Task: estimate the PBE0-D3(BJ) result for the gas-phase reaction ZnH(NH2) → Zn(NH2) + H.
Answer: Zn-H bond length to the leaving ligand in the reactant 1.504 Å, Σ(Wiberg-Mayer bond orders) to the leaving ligand 0.63, k_rel (relaxed force constant) of the bond undergoing dissociation 237 N/m, total Bader charge of the departing ligand in the reactant complex -0.33 e and D_e (frozen fragment geometries) 345 kJ mol⁻¹